Computed values

At the HISS level, PtNi2Cu3Al6 (P4mm) shows a density of states within about 0.4 eV of the Fermi level of 0.180 states/eV per atom.
At the r2SCAN level, a nitrogen atom occupying a sulfur lattice site (NS) in Sc₄S (R3̄m, rhombohedral) (1 in every 7 substituted) shows a density of states within about 0.4 eV of the Fermi level of 1.243 states/eV per atom.